Simulation summary

formula, system, theory, remark, Pt-Pt bond length (min) [Å], largest bonded Pt–Pt distance [Å], distance from surface Pt to the bonded C atom of the adsorbate [Å], shortest Pt–Co bond length to the adsorbate [Å], longest Pt–Co bond length to the adsorbate [Å]
adsorbate-free Pt(111), "surface Pt atom (bonded to 9 Pt, and to C and 2 Co of the adsorbate; 0.2 Å above the adsorbate-free surface's top heavy atom) beside the adsorbed product of the step CCTBA → CO* + C11H10Co2O5* (CCTBA dissociates at its Co-C bond), surface coverage 0.94 nm⁻²", r2SCAN+rVV10, the program warned about the relaxation's electronic state; the product may have lower forms, 2.71, 2.99, 2.07, 2.52, 2.78